Simulation summary

[rev-vdW-DF2] SiGeS4 (I41/a): incompressibility = 34 GPa
[HSE] monoclinic In2Zn3Ba2 (C2/m), aluminum at the zinc position (4-fold site), 1-in-12 replacement: substitution energy E_sub = -0.09 eV
[evGW@r2SCAN] monoclinic W2SrO6 (C2/m), neutral oxygen vacancy (site 1 of 2), simulation box of 27 atoms: calculated largest spacing between adjacent energy levels near the Fermi level = 2.372 eV, calculated energy separation between the highest filled and lowest empty states = 2.372 eV
[PET-OMat-S (machine-learned potential)] tetragonal CoPrGe (P4/nmm), neutral praseodymium vacancy, 24-atom supercell, referenced to the pure elements: formation energy = 2.79 eV
[PBEsol+D3(BJ)] monoclinic Sn4CaSr3O12 (Pm), neutral oxygen vacancy (site 3 of 8), 40-atom supercell, referenced to the pure elements (remark: doubtful: it includes the strain energy of another functional's geometry): formation energy = 4.42 eV
[HSE] VAl12 (Im-3), (001) surface, 11.3 Å film: calculated band-gap energy = 0.00 eV
[TM] monoclinic TiHf6C5N2 (Cm), neutral nitrogen vacancy (next to 6 Hf), 42-atom supercell, referenced to the pure elements (remark: doubtful: it includes the strain energy of another functional's geometry): formation energy = 3.42 eV
[r²SCAN] Ta2TiC3 (P-3m1), neutral Ta-on-Ti antisite, 48-atom cell: average outward displacement of the defect's nearest neighbors = 0.011 Å, maximum atomic displacement in the host lattice = 0.024 Å
[HSE12s] tetragonal TiZrSi (001) (I4/mmm), slab thickness = 22.0 Å: calculated band-gap energy = 0.00 eV
[GGA-PBEsol] ZrS (P4/nmm), Ir substituting for Zr, 1 in 16: DOS within ~0.4 eV of EF = 0.539 states/eV per atom
[BLYP] orthorhombic VSr3N3 (Cmcm), neutral nitrogen vacancy (site 1 of 2), simulation box of 28 atoms: total spin magnetic moment of the cell = 1 Bohr magnetons
[LDA] monoclinic AlZnAg2Te4 (C2): DOS within ~0.4 eV of EF = 0.521 states/eV per atom
[PBEsol+D3(BJ)+U] orthorhombic ZnMg3O4 (100) (Imm2), slab thickness = 8.7 Å (remark: doubtful: it includes the strain energy of another functional's geometry): E_surf = 1.63 J/m²
[HSE12s+SOC] orthorhombic Mo3Nb2Ta (100) (Pmma), slab thickness = 9.1 Å: calculated band-gap energy = 0.00 eV
[GGA-PBEsol] monoclinic Rh2Mn3Se8 (C2/m) (remark: not the ground state): DOS within ~0.4 eV of EF = 0.483 states/eV per atom, degree of spin polarisation around EF = -12.94 %, highest spin magnetic moment among all atomic sites = 4.111 Bohr magnetons
[r²SCAN] tetragonal Sc4SiSe3 (100) (I4/mmm), slab thickness = 13.5 Å: electron work function = 3.23 eV
[LDA] rhombohedral tin diselenide (SnSe2) (R-3m), 2D sheet, 3 layers thick: E_vac − E_VBM = 6.22 eV
[r²SCAN] monoclinic ZnFeZr6 (C2/m), neutral zinc vacancy, simulation box of 32 atoms: average outward displacement of the defect's nearest neighbors = -0.103 Å, maximum atomic displacement in the host lattice = 0.131 Å
[r2SCAN+rVV10] LaMnSbO6 (P312), (11-20) surface, 10.2 Å film: E_vac − E_VBM = 6.37 eV
[mBJ] Cs3Tl2GaO6 (C2/m): conduction-band effective mass = 0.39 m_0
[LDA] tetragonal Cu2TiHfGe4 (P4mm): DOS within ~0.4 eV of EF = 0.413 states/eV per atom
[GGA-PBEsol] WC-type NbN (P-6m2), Zn substituting for Nb, 25% Zn: DOS within ~0.4 eV of EF = 0.439 states/eV per atom
[PBEsol+DMFT] cubic niobium monoxide (NbO) (Pm-3m), tungsten at the niobium position, 4.17% W substitution: maximum long-time d-shell magnetic moment in the paramagnetic phase = 0.126 Bohr magnetons, maximum instantaneous local moment of a d shell = 1.594 Bohr magnetons
[HSE] tetragonal Pb2Lu (001) (I4/mmm), slab thickness = 11.0 Å: calculated band-gap energy = 0.00 eV